r2SCAN gives Ba₂Te₃ (P1̄) a shear modulus of 10 GPa and a Young's modulus of 27 GPa.